Calculations on a Ga atom (with a share of the trapped electrons; neighbours O at 1.88, 1.95 and 2.03 Å; nearest metal Zn at 2.51 Å; 1.62 Å from the defect) at an O vacancy with one H 2.1 Å away (charge -1; as H on metal; the missing O was bonded to 1 Ga and 2 Zn; the metals nearest to the vacant site are Zn at 1.4 Å, Ga at 1.6 Å, Zn at 2.8 Å, Zn at 3.4 Å and Zn at 3.6 Å) in amorphous-phase InGaZnO₄ with LAK ΔSCF on r²SCAN geometries (remark: not checked against measurements; a learned potential made the glass; metals trap two of the electrons, and in HSE06 such forms are almost never as stable as charge +1; without the cell's charged background, about 0.2 eV higher per unit of positive charge) yield a core-level Ga 2p binding-energy shift (relative to its element's mean in the defect-free film) of -0.72 eV.
With r²SCAN on r²SCAN+rVV10 geometries, we obtain for the adsorbed product of the step MgCp2 → Mg(C5H5)* + C5H5* on bare Ge(100), with buckled dimers (p(2×2)) (coverage 0.78 per nm²) (remark: the product may have lower forms) a shift of the vacuum level by the adsorbate (relative to the adsorbate-free surface) of -0.26 eV.
Calculations on Tc on Al's site in α-Al2O3 in R-3c (charge -1, spin 1/2, about C3 symmetry, nucleus: Al with 6 O at 1.81 to 1.99 Å, 3.52 Å from the atom with the most spin, mean of 3 alike) with HSE06 (remark: the isotropic part lacks core polarization) yield an isotropic ²⁷Al hyperfine coupling a of -1.61 MHz and an axial ²⁷Al hyperfine coupling b (A∥ = a + 2b) of 0.39 MHz.
With RPBE//r²SCAN+rVV10, we obtain for the reaction O-H* + Hf(NMe2)4 → O-Hf(NMe2)3* + HNMe2 (first ligand exchange) on hydroxylated monoclinic HfO2(-111), with 2.3 terminal OH, 2.3 bridging OH and 2.3 H2O per nm² (1.31 nm² cell) (remark: not checked against measurements) a reaction energy (from the separated reactants to the separated products) of 0.79 eV, a reaction energy (from the separated reactants to the separated products, at the best site found) of -0.31 eV, a reaction energy (from the separated reactants to the adsorbed products, before desorption) of 1.64 eV and a desorption energy of the gaseous product of -0.85 eV.
Calculations on W migration by the vacancy mechanism in θ-TaN in P-6m2 (path: the lowest for long-range travel along one line, on Ta's site, paired with a vacancy of Ta) with r2SCAN (remark: a rival form or path lies close; not checked against measurements) yield a lowest principal value of the saddle's elastic dipole less the ground state's orientation average (positive if it expands the crystal) of -1.6 eV, a middle principal value of the saddle's elastic dipole less the ground state's orientation average (positive if it expands the crystal) of 6.7 eV and a highest principal value of the saddle's elastic dipole less the ground state's orientation average (positive if it expands the crystal) of 15.9 eV.
With r²SCAN ΔSCF on HSE06+D3(BJ) geometries, we obtain for a Se atom (bonded to 3 W at 2.52 to 2.53 Å; 3.0 Å from the defect's centre; 1.5 Å into the monolayer WSe2 from the interface) at an O dangling bond (backed by one Hf) (charge -1; 1.0 Å into the amorphous HfO2 from the interface) in a stack of single-layer WSe₂ with an amorphous HfO₂ overlayer (remark: atoms' shifts narrowly missed their lab check; one small model of the interface) a core-level Se 3d binding-energy shift (relative to the same atom without the defect) of -0.17 eV.
Calculations on antipolar Pbca-ZrO₂ with 6.25% of the host cations replaced by magnesium and 3.12% of the oxygen sites left vacant to compensate (in-plane lattice fixed to the polar phase's (001) plane at 0% biaxial strain, most stable orientation of this phase, one Zr₃₀Mg₂O₆₂ special quasirandom structure) with r2SCAN (remark: not checked against measurements) yield a computed band gap (counting any defect levels) of 4.13 eV.
Calculations on Hf(C₂H₅)₂F₂ + Zn(C₂H₅)₂ → Hf(C₂H₅)₃F + Zn(C₂H₅)F (gas-phase ligand exchange) with collision-limit rate theory on r²SCAN-D4//ωB97X-D3(BJ) (remark: not checked against measurements; no saddle was found, and the real rate may be far lower; one step's saddle wasn't found in DFT) yield a log10 of an upper bound on the rate constant in cm³ molecule⁻¹ s⁻¹ (100 °C, high-pressure limit) of -27.4, a log10 of an upper bound on the rate constant in cm³ molecule⁻¹ s⁻¹ (200 °C, high-pressure limit) of -23.7, a log10 of an upper bound on the rate constant in cm³ molecule⁻¹ s⁻¹ (300 °C, high-pressure limit) of -21.3 and a log10 of an upper bound on the rate constant in cm³ molecule⁻¹ s⁻¹ (400 °C, high-pressure limit) of -19.5.
Calculations on the aqueous cleavage of the Si-O bond of SiF3-OSiH3 (a cluster model of SiO2) by HF2⁻ (6 further explicit waters, etchant at 1 mol/L, an alternative to the lowest path found, associative path) with ωB97M-V/C-PCM//B3LYP-D4 (remark: this method missed its lab check; rough, as a constrained structure stands in for a saddle) yield a Gibbs energy barrier at 25 °C (largest rise from the reactants or any minimum reached first) of 40.7 kJ/mol.
Calculations on an In atom (bonded to 5 O; 3.78 Å from the defect) at an O vacancy holding one H (charge +1; as H on metal; the missing O was bonded to 4 In; nearest metals In at 2.0 Å, In at 2.4 Å, In at 2.5 Å, In at 2.7 Å and Zn at 3.1 Å) in In-Zn-O in the amorphous phase (In:Zn at. ratio 5:1) with r2SCAN (remark: such values missed their lab check, which had only other elements; a learned potential made the glass) yield a quadrupole coupling C_Q of ¹¹⁵In of -119 MHz and a field-gradient asymmetry η of 0.37.
Calculations on a titanium–vacancy defect pair (Ti_Hf–V_Hf) in zircon-type hafnium(IV) silicate (charge state -2) with r2SCAN (remark: such values missed their lab check) yield an initial-state O 1s binding-energy shift from the perfect crystal (one atom 3.1 Å from the defect's centre) of -1.63 eV, an initial-state O 1s binding-energy shift from the perfect crystal (one atom 3.2 Å from the defect's centre) of 2.06 eV, an initial-state O 1s binding-energy shift from the perfect crystal (mean over 2 atoms 3.4 Å from the defect's centre) of -0.33 eV, an initial-state O 1s binding-energy shift from the perfect crystal (one atom 3.8 Å from the defect's centre, the lower in value of 2 sorts there) of -1.47 eV, an initial-state O 1s binding-energy shift from the perfect crystal (one atom 3.8 Å from the defect's centre, the higher in value of 2 sorts there) of -0.25 eV and an initial-state O 1s binding-energy shift from the perfect crystal (one atom 4.0 Å from the defect's centre) of -1.92 eV.
Calculations on a shorted capacitor of tetragonal (P42/nmc) HfO2 (100) between Ta-ended TaN(111) electrodes (8 cation planes thick, clamped to the polar phase's lattice, pseudocubic indices, fourfold axis in the plane along the polar phase's long axis, rock-salt TaN strained to fit the film, abrupt single-domain model) with RPBE on r²SCAN+rVV10 geometries (remark: not checked against measurements; an electrode reconstructed; an electrode reconstructed in the reference capacitor) yield an energy relative to the same capacitor with a polar film of 112 meV per formula unit and a part of the energy relative to the polar capacitor that comes from the two interfaces and the field of 0.27 J/m².
Calculations on interstitial S beneath the Si-terminated (101̄1) surface of hexagonal MoSi₂ (1.4 × 10¹⁴ S atoms/cm², most stable position down to a depth of 2.15 Å) with rev-vdW-DF2 (remark: a host atom moved far off its site; metastable, as a structure with a displaced host atom lies over 1 eV lower) yield a height of S above the clean surface's top atoms of -2.52 Å, a distance from S to the nearest Mo of 2.25 Å, a distance from S to the nearest Si of 2.27 Å and a Bader charge of S of -1.27 e.
With r²SCAN ΔSCF on r²SCAN+rVV10 geometries, we obtain for a C atom (bonded to 3 F and C; C-F 1.33 to 1.36 Å, C-C 1.53 Å) of intact adsorbed hexafluoroacetylacetone (enol) on bare, unpassivated (110) GaAs (θ = 0.74 nm⁻²) (remark: not checked against measurements) an initial-state part of the C 1s shift (relative to C bonded to 3 F and C in gaseous Hhfac, 1.34, 1.34, 1.34 and 1.52 Å from its heavy neighbours) of -0.50 eV.
Calculations on an In atom (bonded to 6 O; 3.42 Å from the defect) at an O vacancy (charge +2; the missing O was bonded to 3 In and 1 Zn; nearest metals In at 2.3 Å, In at 2.5 Å, In at 2.6 Å, In at 2.8 Å and Zn at 2.9 Å) in amorphous In-Zn oxide (In:Zn = 2:1) with LAK on r²SCAN geometries (remark: such values missed their lab check, which had only other elements; a learned potential made the glass; includes a lasting rearrangement of the glass) yield a quadrupole coupling C_Q of ¹¹⁵In of 213 MHz.
Calculations on an ordered monolayer of the carboxylic acid C7H6O2 (R-COOH → RCOO* + H*, R = phenyl, H* on a surface anion) on clean rutile TiO₂(110) (packing density 5.23 molecules/nm², 2 per supercell) with rev-vdW-DF2 (remark: this kind of calculation missed its lab check; sensitive to the slab's thickness; such changes were mostly too negative; not every molecule is bonded to the surface; protons moved, so the layer isn't quite the equation's product) yield a change in work function on coating (the step in the vacuum level, with no band bending) of -2.45 eV.
With DD-PBE0 on HSE06 geometries, we obtain for Hf on La's site next to Hf on La's site in hexagonal La2O3 in P-3m1 (charge -1, spin 1/2, about C1 symmetry) (remark: this charge is never the stable one; the cell is far too small for this state) a net spin on all the Hf atoms of 0.01 electrons, a net spin on all the La atoms of 0.54 electrons and a net spin on all the O atoms of 0.46 electrons.
With HSE06 ΔSCF on r²SCAN+rVV10 geometries, we obtain for a surface O atom (bonded to 2 Zr, and to Zr of the adsorbate; 0.1 Å above the adsorbate-free surface's top heavy atom) beside intact adsorbed Zr(NMe2)4 on bare (1̄11) surface of monoclinic ZrO₂ (θ = 0.75 nm⁻²) (remark: its lab check passed, but had no case like this; at best metastable, as a reacted form is lower) a core-level O 1s binding energy (from the vacuum level of the adsorbate-free surface, calibrated to one measured line) of 534.53 eV and a core-level O 1s binding-energy shift (relative to the substrate's own line) of -0.65 eV.
Calculations on Mo/ML-WS₂ (single adatom) at 3% biaxial tension with PBEsol (remark: the same calculation in r2SCAN+rVV10 missed its lab check on metal adatoms; the adatom is metastable, as it's lower once it enters or rearranges the surface) yield an adsorption energy from the free atom (negative if bound) of -2.752 eV.
With LAK on r²SCAN geometries, we obtain for a Ga atom (bonded to 5 O; 3.13 Å from the defect) at an O vacancy holding one H (charge +1; as H on metal; the missing O was bonded to 1 In, 1 Ga and 1 Zn; nearest metals Ga at 1.8 Å, Zn at 1.9 Å, In at 2.3 Å, Ga at 3.2 Å and Ga at 3.5 Å) in In-Ga-Zn oxide (amorphous, 3:2:1 metal atomic ratio) (remark: such values missed their lab check; a learned potential made the glass) a quadrupole coupling C_Q of ⁷¹Ga of -23.4 MHz.
With LAK on r²SCAN geometries, we obtain for an H on metal at an O vacancy holding one H (charge -1; with two electrons trapped on metals) in Ga-Zn-O in the amorphous phase (Ga:Zn at. ratio 2:1) (remark: such values missed their lab check, which had only other elements; a learned potential made the glass; some sites may ionize in a larger cell; some sites include a lasting rearrangement of the glass) a size of the quadrupole coupling C_Q of ²H (mean over the 11 sites where it's bonded to 1 Ga and 1 Zn) of 0.076 MHz.
Calculations on BaTiO₃ (perovskite, 8 f.u. cell, 1 La in place of Ba, 1 Al in place of Ti) (one quasi-random atomic arrangement, vanishing stress tensor, symmetry R3m, pseudo-cubic axes a, b, c from shortest to longest) with r²SCAN+rVV10 (remark: not checked against measurements; the cell is polar, so this may be a frozen ferroelectric's response; includes local shifts around the defects) yield an ionic polarization from formal charges of 14.2 μC/cm².
Calculations on an O atom (neighbours Zn at 1.95 Å (which has 4 O), In at 2.06 Å (6 O), In at 2.08 Å (5 O)) in In-Ga-Zn oxide (amorphous, 3:1:2 metal atomic ratio) (defect-free quenched configuration #7, spectral broadening 1 eV, measured ZnO peak used as the energy calibration standard) with r²SCAN with a full core hole (remark: such values missed their lab check; a learned potential made the glass) yield an onset of the O K-edge absorption (where the cross-section reaches 0.25 Mb) of 531.27 eV, a centroid of the O K-edge absorption (over 528 to 548 eV) of 538.53 eV, a peak energy of the O K-edge absorption (1st of 5 peaks) of 533.2 eV, a peak energy of the O K-edge absorption (2nd of 5 peaks) of 534.7 eV, a peak energy of the O K-edge absorption (3rd of 5 peaks) of 538.0 eV and a peak energy of the O K-edge absorption (4th of 5 peaks) of 540.6 eV.
Calculations on the splitting of SiH₃CH₃* into CH₃* and SiH₃* on the silicon-terminated (111) face of NiSi₂ already carrying 9.5 adsorbed chlorine atoms per square nanometer (simulation cell of 1.15 nm² in the surface plane) with RPBE//rev-vdW-DF2 (remark: the surface itself rearranges; the barrier may be too high, as the path starts above the reactants' lowest state; the layer rearranges into a higher form than its reference, and a lower one may exist; the reactant is unbound in this method, so this means little) yield an activation barrier from the adsorbed reactant of 4.33 eV.
With ωB97M-V/SMD//B3LYP-D4, we obtain for the aqueous cleavage of the Si-Si bond of SiF3-Si(SiH3)(GeH3)2 (a cluster model of SiGe) by OH⁻ (3 further explicit waters, etchant at 1 mol/L, associative path) (remark: this method missed its lab check) a gas-phase electronic part of the Gibbs energy barrier at 25 °C of 11.7 kJ/mol, a continuum solvation part of the Gibbs energy barrier at 25 °C of 50.7 kJ/mol, a zero-point part of the Gibbs energy barrier at 25 °C of -14.1 kJ/mol, a thermal enthalpy part of the Gibbs energy barrier at 25 °C of -2.6 kJ/mol and an entropic (-TΔS) part of the Gibbs energy barrier at 25 °C of 3.6 kJ/mol.
Calculations on the etch step (*N)SiF3 + H(g) → *N• + SiHF3(g) (H• breaking the last Si-N back bond, from the Si side; once the site has reacted with 2 HF) on β-Si₃N₄(0001) surface with 6.0 F atoms and 6.0 NH groups per nm² (periodic slab with a lateral area of 1.50 nm²) with HSE06-D3(BJ)//r²SCAN+rVV10 (remark: this method missed its lab check on barriers; a lower path may exist; semilocal DFT tends to lower or remove radicals' barriers) yield an activation barrier (from the adsorbed state) of 0.96 eV, a transition-state energy (relative to the separated reactants) of 0.93 eV, a reverse barrier (from the adsorbed products) of 0.42 eV and an overall barrier (largest rise from any state to a later one, desorption included) of 0.96 eV.
Calculations on the CH₃CH(CH₂)CH₃ ligand dissociation Al(CH₃CH(CH₂)CH₃)3* → Al(CH₃CH(CH₂)CH₃)2* + CH₃CH(CH₂)CH₃* on the Al/Ni-terminated (110) surface of NiAl at a CO precoverage of 7.3 nm⁻² (simulation cell of 1.64 nm² in the surface plane) with harmonic transition-state theory on optB88-vdW//rev-vdW-DF2 (remark: the same calculation in rev-vdW-DF2 missed its lab check on clean surfaces' barriers; it may split as it lands; the barrier may be far too high, as the top wasn't joined to the reactant; no saddle, as the path falls straight to the products; may be too fast, as any rise to the separated fragments isn't counted) yield a log10 of the forward rate constant in s⁻¹ (200 °C) of 2.7, a log10 of the forward rate constant in s⁻¹ (300 °C) of 4.2 and a log10 of the forward rate constant in s⁻¹ (400 °C) of 5.2.
Calculations on an adsorbed Au monomer at a type-B step (triangular microfacet) on Ti(0001) with transition-state theory on r²SCAN+rVV10 with PBEsol's prefactor (remark: this method missed its lab check on barriers; the program warned about an electronic state) yield a rate per path of hopping on the terrace (25 °C) of 1.2e+10 s⁻¹ and a rate per path of hopping on the terrace (100 °C) of 3.3e+10 s⁻¹.
With r²SCAN-D4/SMD//B3LYP-D4, we obtain for H₃PO₄-induced splitting of Si(OH)₃-OSiF₃ (SiO₂ model cluster) at its Si–O bond under aqueous conditions (associative pathway, 3 additional explicit waters, etchant concentration 1 mol/L) (remark: this method missed its lab check) a Gibbs energy of the intermediate relative to the separated reactants (adduct, 25 °C) of 20.5 kJ/mol.
With r2SCAN, we obtain for an O atom (bonded to 3 Ga; 2.88 Å from the defect) at an O vacancy with one H 4.0 Å away (charge +1; as H on metal; the missing O was bonded to 3 Ga; the metals nearest to the vacant site are Ga at 1.7 Å, Ga at 2.1 Å, Ga at 2.4 Å, Ga at 3.0 Å and Ga at 3.4 Å) in amorphous Ga-Zn oxide (Ga:Zn = 5:1) (remark: such values missed their lab check; a learned potential made the glass; includes a lasting rearrangement of the glass) a quadrupole coupling C_Q of ¹⁷O of 5.62 MHz and a field-gradient asymmetry η of 0.55.
With HISS, we obtain for an O vacancy with 2 N in place of 2 O beside it near the interface of Al2O3 on cation-terminated In0.5Ga0.5As(001) (distance into In₀.₅Ga₀.₅As from interface 1: 0.1 Å (upper cation-terminated (001) face of In₀.₅Ga₀.₅As, Al₂O₃ overlayer)) (remark: one site in one model; shallow levels aren't counted) a stable charge with the Fermi level at the VBM of In0.5Ga0.5As of 0.00 e and a stable charge with the Fermi level at the CBM of In0.5Ga0.5As of -1 e.
Calculations on an O dangling bond (backed by one Si) near the interface of SiO2 on Si(110) (5.7 Å into the amorphous SiO2 from interface 1, total charge 0, reaction: O-H → bare O + H on a nearby anion) with HSE06 + transition-state theory with a kT/h prefactor (remark: one path at one site in one model; not checked against measurements) yield a log10 of the zero-point-corrected forward rate per second (at 125 °C) of -18.3 and a log10 of the zero-point-corrected forward rate per second (at 400 °C) of -5.3.